Within r2SCAN+rVV10, monoclinic rubidium vanadium sulfide (Rb2VS3) [C2/m, #12] is found to have an effective mass of electrons at an angle of 19° to [101] of 1.8 m0, an effective mass of electrons at an angle of 3° to [10−1] of 4.3 m0 and a me*[010] of 8.4 m0.

Within hybrid DFT (HSE06), K2Cu3P4O12F4 [P21/c] is found to have a highest Cu on-site moment magnitude within atom-centered spheres of 0.79 Bohr magnetons.

hexagonal OSi3Ti5 [P63/mcm, #193] was studied in DFT (r2SCAN), where its reflectivity at 450 nm equals 49 %, its reflectivity at 550 nm equals 52 %, its reflectivity at 633 nm equals 52 % and its reflectivity at 650 nm equals 53 %.

Within DFT (r2SCAN), Sc4TaN5 [Immm] is found to have a volume-normalised absorption cross-section of a small spherical particle in water over 400–700 nm of 25 μm²/μm³ and a volume-normalised absorption cross-section of a small spherical particle in water over 700–1350 nm of 12 μm²/μm³.

Within r2SCAN+rVV10, monoclinic Ag2SbTe2 [Pm, #6] is found to have a density of states at the Fermi level with spin-orbit coupling of 0.25 per eV per atom.

monoclinic cesium iron telluride (Cs7Fe4Te8) [Cc, #9] was studied in r2SCAN+rVV10, where its me*[010] equals 35 m0 and its electron effective mass along the a axis equals 37 m0.

Rb6Mn2CrCl12 [I4/mmm] was studied in hybrid DFT (HSE06), where its highest Mn on-site moment magnitude within atom-centered spheres equals 4.49 Bohr magnetons and its highest Cr on-site moment magnitude within atom-centered spheres equals 3.49 Bohr magnetons.

Within DFT (r2SCAN), Mn3Pt4Zn [Pmmm] is found to have a computed electronic band gap of 0.0 eV.